Simulation summary

| Crystal | System | Method | Remark | Net Bader charge on the adsorbate [e] | Work function change on adsorption [eV] | Highest harmonic wavenumber of the adsorbate [cm-1] |
|---|---|---|---|---|---|---|
| SiH2CH3 adsorbed on Si-terminated MnP-type RhSi(011) (axes b < a < c) precovered with 10.1 F per nm² | 1.58 nm² cell | rev-vdW-DF2 | the surface itself rearranges; the layer rearranges into a lower form than its reference; an adsorbed state may be short-lived; the layer has a lower arrangement that the search missed; may include a further rebuilding of the surface | 0.48 | -0.39 | 3068 |